Simulation summary

According to transition-state theory on HSE06-D3(BJ)//r2SCAN+rVV10, the reaction O-H* + Ru(EtCp)2 → O-Ru(EtCp)* + EtCpH (Ru(EtCp)2 = bis(ethylcyclopentadienyl)ruthenium) at a full inhibitor layer of (3-aminopropyl)triethoxysilane (bound by APTES + H* → SiC7H18NO2* + C2H6O; 1.4 per nm²), less one molecule per cell, on amorphous SiO₂ with 4.1 OH per 100 Å² of surface (1.45 nm² supercell, gas pressure 10 Pa) (remark: not checked against measurements; one patch of a glass that a learned potential made; the slab has a lower form; with estimated vibrations) has a log10 of the net rate per site in s⁻¹, ignoring competing reactions (150 °C) of -20.3 and a log10 of the net rate per site in s⁻¹, ignoring competing reactions (250 °C) of -17.0.

At the transition-state theory on optB88-vdW//r2SCAN+rVV10 level, tricarbonyl(trimethylenemethane)ruthenium adsorbed on a full inhibitor layer of (dimethylamino)dimethyl(octyl)silane (bound by SiMe2(nOct)(NMe2) → SiC12H28N* + ½ H2; 1.9 per nm²), less one molecule per cell, on clean (0001) facet of Ru (1.57 nm² supercell) (remark: not checked against measurements; it binds more strongly between the inhibitors; the reference layer relaxed to a lower form; with estimated vibrations) shows a log10 of the rate constant of molecular desorption in s⁻¹ (150 °C) of 12.1.

According to transition-state theory on r2SCAN+rVV10, tetrakis(dimethylamido)hafnium adsorbed on a full inhibitor layer of butanethiol (bound by BuSH + OH* → C4H9S* + H2O; 3.8 per nm²), less one molecule per cell, on amorphous-like RuO₂ layer on Ru(0001) with 3.8 surface OH per nm² (modelling Ru's native oxide) (1.57 nm² supercell, gas pressure 10 Pa) (remark: not checked against measurements; its electronic state is in doubt; one patch of a glass that a learned potential made; the reference layer relaxed to a lower form; with estimated vibrations) has a log10 of the equilibrium fractional coverage by the intact molecule, ignoring reactions (250 °C) of -4.2.

At the transition-state theory on r2SCAN+rVV10 level, tricarbonyl(1,3-cyclohexadiene)ruthenium adsorbed on a full inhibitor layer of acetic acid (bound by AcOH → C2H3O2* + ½ H2; 6.7 per nm²) on clean (111) facet of Cu (1.48 nm² supercell, gas pressure 10 Pa) (remark: not checked against measurements; with estimated vibrations) shows a log10 of the equilibrium fractional coverage by the intact molecule, ignoring reactions (250 °C) of -11.0.

According to ωB97M-V//r2SCAN+rVV10, the reaction Ru(dmbd)(CO)3 → RuC9H10O3* (in which the surface's O-H bond parts; Ru(dmbd)(CO)3 = tricarbonyl(2,3-dimethylbutadiene)ruthenium) on hydroxylated monoclinic HfO2(-111), with 2.3 terminal OH and 2.3 bridging OH per nm² (1.31 nm² cell) (remark: not checked against measurements) has a reaction energy (from the separated reactants to the adsorbed products) of -0.94 eV.

At the r2SCAN+rVV10 level, MoCl5 adsorbed on a full inhibitor layer of butylphosphonic acid (bound by BuPO3H2 → PC4H10O3* + ½ H2; 5.4 per nm²), less one molecule per cell, on clean (0001) facet of Co (1.47 nm² supercell) (remark: not checked against measurements; it binds more strongly between the inhibitors; the adsorbed precursor is ionized, so this holds only at about one per cell) shows a molecular adsorption energy (negative if bound) of -1.49 eV.

At the ωB97M-V//r2SCAN+rVV10 level, the reaction Ru(cymene)(chd·H)* + H2 → Ru(chd·H)(H2)* + cymene (with further changes of bonds) on Si(100)-(2×1), with one H on each dimer atom, carrying the product of Si-H* + Ru(cymene)(chd) → Si-Ru(cymene)(chd·H)* (1.18 nm² supercell) (remark: not checked against measurements; other bonds change too; the precursor's own reaction is doubtful) shows a reaction energy (from the separated reactants to the separated products) of 0.47 eV.

At the transition-state theory on HSE06-D3(BJ)//r2SCAN+rVV10 level, H2 adsorbed on AlN(0001), with NH2 on three in four of the top Al atoms and NH3 on the rest, carrying the product of N-H* + Ru(EtCp)(NC4H4) → N-Ru(EtCp)* + pyrrole (1.00 nm² supercell, gas pressure 10 Pa) (remark: not checked against measurements; the polar slab has an unscreened field; the precursor's own reaction is doubtful) shows a log10 of the equilibrium fractional coverage by the intact molecule, ignoring reactions (250 °C) of -7.3.

According to transition-state theory on rev-vdW-DF2//r2SCAN+rVV10, the reaction Mo(cht)(CO)3 → Mo(cht)(CO)2* + CO* (and then CO leaves to the gas; Mo(cht)(CO)3 = tricarbonyl(cycloheptatriene)molybdenum) at a full inhibitor layer of bis(dimethylamino)dimethylsilane (bound by SiMe2(NMe2)2 → SiC4H12N* + C2H6N*; 1.1 per nm²), less one molecule per cell, on bare TiN(100) surface (1.78 nm² supercell, gas pressure 10 Pa) (remark: not checked against measurements; a spectator ligand has slipped on or left its metal; with estimated vibrations) has a log10 of the net rate per site in s⁻¹, ignoring competing reactions (150 °C) of 4.2, a log10 of the net rate per site in s⁻¹, ignoring competing reactions (250 °C) of 4.1 and a log10 of the net rate per site in s⁻¹, ignoring competing reactions (350 °C) of 4.1.

According to transition-state theory on optB88-vdW//r2SCAN+rVV10, the reaction HfCp(NMe2)3 → C11H22HfN3* + H* (by C-H scission; HfCp(NMe2)3 = (cyclopentadienyl)tris(dimethylamido)hafnium) at a full inhibitor layer of 1-octanethiol (bound by OctSH → C8H17S* + ½ H2; 6.1 per nm²) on bare W(110) (1.48 nm² cell, gas at 10 Pa) (remark: not checked against measurements; from a constrained structure, not a true saddle; the final products' energy is unknown; the inhibitors move aside, over an unknown barrier; with estimated vibrations) has a log10 of the net rate per site in s⁻¹, ignoring competing reactions (150 °C) of -169.1, a log10 of the net rate per site in s⁻¹, ignoring competing reactions (250 °C) of -138.1 and a log10 of the net rate per site in s⁻¹, ignoring competing reactions (350 °C) of -117.1.

According to optB88-vdW//r2SCAN+rVV10, the reaction PH2(tBu) → PH2* + tBu* (PH2(tBu) = (tert-butyl)phosphine) on clean Ge(100)-p(2×2) with buckled dimers (1.28 nm² supercell) (remark: not checked against measurements) has a reaction energy (from the separated reactants to the adsorbed products) of -1.45 eV.

According to rev-vdW-DF2//r2SCAN+rVV10, the reaction [C2H5O]* + Ru(EtCp)2 → EtCp* + [C2H5O]Ru(EtCp) (Ru(EtCp)2 = bis(ethylcyclopentadienyl)ruthenium) at a full inhibitor layer of ethanol (bound by EtOH + OH* → C2H5O* + H2O; 3.4 per nm²), less one molecule per cell, on amorphous MoO₃, OH coverage 4.1 nm⁻² (native MoOx model) (1.46 nm² supercell) (remark: not checked against measurements; one patch of a glass that a learned potential made) has a reaction energy (from the separated reactants to the separated products) of 2.18 eV.

At the transition-state theory on ωB97M-V//r2SCAN+rVV10 level, the reaction Si3H8 → SiH(SiH3)2* + H* (opening one of the surface's Si-Ge bonds) on Si₀.₅Ge₀.₅(100)-2×1 surface with one hydrogen atom bonded to each end of every dimer (1.22 nm² supercell, gas pressure 10 Pa) (remark: r2SCAN+rVV10 missed its lab check on sticking probabilities; one random arrangement of the alloy; with estimated vibrations) shows a log10 of the net rate per site in s⁻¹, ignoring competing reactions (150 °C) of -19.4, a log10 of the net rate per site in s⁻¹, ignoring competing reactions (250 °C) of -15.6, a log10 of the net rate per site in s⁻¹, ignoring competing reactions (350 °C) of -13.0 and a log10 of the net rate per site in s⁻¹, ignoring competing reactions (450 °C) of -11.2.

At the transition-state theory on optB88-vdW//r2SCAN+rVV10 (no better than guessing on published processes) level, the initial uptake of Mo(CO)6 with no inhibitor on bare Mo(110) versus aminated monoclinic HfO2(001), with 3.8 bridging NH2 and 3.8 bridging OH per nm² (partial pressure of the precursor: 10 Pa) (remark: r2SCAN+rVV10 missed its lab check on sticking probabilities; first steps on ideal surfaces, not a film's selectivity; the limits are for a further step that takes 1 s or no time; the slab has a lower form; this approach missed its lab check on selectivity; uptake on Mo(110) may be too high) shows a lower limit of log10 of the uptake rate on Mo(110) over that on nitrided HfO2 (150 °C) of 6.1, a lower limit of log10 of the uptake rate on Mo(110) over that on nitrided HfO2 (250 °C) of 5.9, a lower limit of log10 of the uptake rate on Mo(110) over that on nitrided HfO2 (350 °C) of 5.8, a upper limit of log10 of the uptake rate on Mo(110) over that on nitrided HfO2 (150 °C) of 12.6, a upper limit of log10 of the uptake rate on Mo(110) over that on nitrided HfO2 (250 °C) of 11.0 and a upper limit of log10 of the uptake rate on Mo(110) over that on nitrided HfO2 (350 °C) of 9.8.

At the transition-state theory on HSE06-D3(BJ)//r2SCAN+rVV10 level, the reaction C5H13O3Si* + H* → C5H14O3Si at a full inhibitor layer of trimethoxy(propyl)silane (bound by Si(nPr)(OMe)3 + H* → SiC5H13O2* + CH4O; 2.0 per nm²) on model native oxide of W: a-WO₃, 4.1 OH nm⁻² (1.46 nm² supercell) (remark: r2SCAN+rVV10 missed its lab check on layers' densities and losses; one patch of a glass that a learned potential made; the reference surface relaxed to a lower form) shows a Arrhenius activation energy of the forward reaction (250 °C) of 1.78 eV, a log10 of the rate constant of the forward reaction in s⁻¹ (250 °C) of -4.5 and a log10 of the reverse rate constant in s⁻¹ (250 °C) of 0.4.

At the transition-state theory on r2SCAN+rVV10 level, the reaction Ru(tmm)(CO)3 → C7H5O3Ru* + H* (by C-H scission, and then H2O leaves to the gas; Ru(tmm)(CO)3 = tricarbonyl(trimethylenemethane)ruthenium) at a full inhibitor layer of 3-hexyne (bound by hexyne + H* → C6H11*; 2.8 per nm²) on model of the native oxide film on cobalt, wurtzite CoO(0001) with bridging OH at a surface density of 5.7 nm⁻² (1.40 nm² supercell, gas pressure 10 Pa) (remark: not checked against measurements; with estimated vibrations) shows a Arrhenius activation energy of desorption of the gaseous product (250 °C) of 1.27 eV, a log10 of the prefactor of desorption of the gaseous product in s⁻¹ (250 °C) of 16.8 and a log10 of the rate constant of desorption of the gaseous product in s⁻¹ (250 °C) of 4.5.

According to transition-state theory on r2SCAN+rVV10, the reaction F* + HfCl4 → Cl* + HfFCl3 at a full inhibitor layer of aniline (bound by aniline → aniline*; 0.9 per nm²) on non-crystalline Al₂O₃ with an areal fluorine density of 7.2 atoms nm⁻² (1.11 nm² supercell, gas pressure 10 Pa) (remark: not checked against measurements; in the adsorbed product the ligand only bridges to the surface; one patch of a glass that a learned potential made; the slab has a lower form; with estimated vibrations) has a log10 of the net rate per site in s⁻¹, ignoring competing reactions (150 °C) of 2.2, a log10 of the net rate per site in s⁻¹, ignoring competing reactions (250 °C) of 4.0 and a log10 of the net rate per site in s⁻¹, ignoring competing reactions (350 °C) of 4.0.

According to optB88-vdW//r2SCAN+rVV10, an inhibitor layer of hexanethiol (bound by HexSH → C6H13S* + ½ H2) on clean (110) facet of Mo (1.54 nm² supercell) (remark: r2SCAN+rVV10 missed its lab check on layers' densities and losses) has a reaction energy per added molecule (from 0 to 0.7 per nm²) of -3.00 eV.

At the transition-state theory on r2SCAN+rVV10 level, the reaction Mo(PhEt)(PhEt·H)* + H2 → MoH(PhEt)* + PhEt·H2 on amorphous TiO2 with 4.1 OH per nm², carrying the product of O-H* + Mo(PhEt)2 → O-Mo(PhEt)(PhEt·H)* (1.46 nm² cell, gas at 10 Pa) (remark: not checked against measurements; one patch of a glass that a learned potential made; other bonds change too; the precursor's own reaction is doubtful) shows a Arrhenius activation energy of desorption of the gaseous product (250 °C) of 0.79 eV, a log10 of the prefactor of desorption of the gaseous product in s⁻¹ (250 °C) of 19.1 and a log10 of the rate constant of desorption of the gaseous product in s⁻¹ (250 °C) of 11.4.

At the transition-state theory on rev-vdW-DF2//r2SCAN+rVV10 (no better than guessing on published processes) level, the initial uptake of triisobutylaluminium with no inhibitor on clean copper (111) versus OH-terminated amorphous SiO₂ (4.1 OH/nm²) (partial pressure of the precursor: 10 Pa) (remark: this method missed its lab check on sticking probabilities; first steps on ideal surfaces, not a film's selectivity; one patch of a glass that a learned potential made; the limits are for a further step that takes 1 s or no time; the slab has a lower form; this approach missed its lab check on selectivity; uptake on Cu(111) may be too high) shows a lower limit of log10 of the uptake rate on Cu(111) over that on SiO2 (350 °C) of -0.9 and a upper limit of log10 of the uptake rate on Cu(111) over that on SiO2 (350 °C) of 0.4.

According to transition-state theory on optB88-vdW//r2SCAN+rVV10, the reaction Ru(tmm)(CO)3 → Ru(tmm)(CO)2* + CO* (Ru(tmm)(CO)3 = tricarbonyl(trimethylenemethane)ruthenium) at a full inhibitor layer of 3-hexyne (bound by hexyne → C6H9* + ½ H2; 3.0 per nm²), less one molecule per cell, on bare Pt(111) (1.67 nm² cell, gas at 10 Pa) (remark: not checked against measurements; from a constrained structure, not a true saddle; the top may be a constrained point on the way into the layer; with estimated vibrations) has a log10 of the reverse rate constant in s⁻¹ (250 °C) of 5.7 and a log10 of the forward rate per site in s⁻¹, ignoring the reverse reaction (250 °C) of 1.1.

According to ωB97M-V//r2SCAN+rVV10, tetrakis(dimethylamido)zirconium adsorbed on a full inhibitor layer of butanethiol (bound by BuSH + OH* → C4H9S* + H2O; 3.0 per nm²) on hydroxylated monoclinic ZrO2(-111), with 4.5 bridging OH per nm² (1.33 nm² cell) (remark: not checked against measurements) has a molecular adsorption energy (negative if bound) of -1.31 eV.

At the transition-state theory on rev-vdW-DF2//r2SCAN+rVV10 level, the reaction Si-H* + Ru(dmbd)(CO)3 → Si-Ru(CO)3(dmbd·H)* (Ru(dmbd)(CO)3 = tricarbonyl(2,3-dimethylbutadiene)ruthenium) on H/4H-SiC(0001) (one H on every first-layer Si) (0.98 nm² supercell, gas pressure 10 Pa) (remark: this method missed its lab check on sticking probabilities; on the hexagonally stacked one of this polytype's two terraces; the product can fall back, so it assumes a further step that takes 1 s; with estimated vibrations) shows a log10 of the net rate per site in s⁻¹, ignoring competing reactions (150 °C) of -28.9, a log10 of the net rate per site in s⁻¹, ignoring competing reactions (250 °C) of -25.9, a log10 of the net rate per site in s⁻¹, ignoring competing reactions (350 °C) of -23.8 and a log10 of the net rate per site in s⁻¹, ignoring competing reactions (450 °C) of -22.3.

At the transition-state theory on r2SCAN+rVV10 level, tetrakis(ethylmethylamido)hafnium adsorbed on bare NiAl(110) (0.92 nm² cell, gas at 10 Pa) (remark: not checked against measurements; crowded by its periodic images) shows a log10 of the equilibrium fractional coverage by the intact molecule, ignoring reactions (250 °C) of -0.1.